{"compound": "CoSi2(111) (bare, Si-Co-Si termination)", "system": "surface Co atom (bonded to 7 Si, and to Cl of the adsorbate; 0.5 Å below the adsorbate-free surface's top heavy atom) beside reacted GeCl4 (split into Cl3Ge (on Co and Si) and Cl (on Co and Si)), coverage 0.91 per nm²", "method": "r2SCAN on r2SCAN+rVV10 geometries", "remark": "other products may be lower", "Bader charge on Co in the ground state [e]": -0.78, "Q_Bader of Co (final state, incl. core-hole charge) [e]": -0.53}
{"compound": "hexagonal Ti3SiC2", "space_group": "P63/mmc", "system": "cobalt at the carbon position", "method": "r²SCAN", "QTAIM atomic charge q(Co) [e]": -1.16, "atomic magnetic moment of cobalt [μ_B]": 0.0, "Ω_rel [Å³]": 10.9, "nearest Co–Ti separation [Å]": 2.12, "nearest Co–Si separation [Å]": 2.55}
{"compound": "adsorbate-free Co(0001)", "system": "surface Co atom (bonded to 9 Co, and to 2 C and Mo of the adsorbate; 0.2 Å above the adsorbate-free surface's top heavy atom) beside intact adsorbed Mo(CO)6, coverage 1.19 per nm²", "method": "r2SCAN on r2SCAN+rVV10 geometries", "remark": "at best metastable, as a reacted form is lower", "Bader charge on Co in the ground state [e]": 0.14, "Q_Bader of Co (final state, incl. core-hole charge) [e]": 0.04, "m_spin at the Co site (ground state) [μ_B]": 1.50, "Co local magnetic moment (spin part, with core hole) [μ_B]": 0.31}
{"compound": "single Co atom on freestanding monolayer h-BN with a divacancy", "system": "where it lands", "method": "r2SCAN+rVV10", "electrons lost by Co according to Bader charge analysis [e]": 0.84, "Hirshfeld atomic spin moment, Co [μ_B]": 2.38, "total spin moment of the cell [μ_B]": 3, "closest Co–N distance [Å]": 1.86, "closest Co–B distance [Å]": 2.13}